Simulation summary

r²SCAN predicts that the (100) facet of tetragonal Ca2AlO4 (I4/mmm) has a work function φ of 5.15 eV. r²SCAN gives the (213) surface of AgCuZnGeTe4 (I-4) a surface formation energy of 0.37 J/m^2.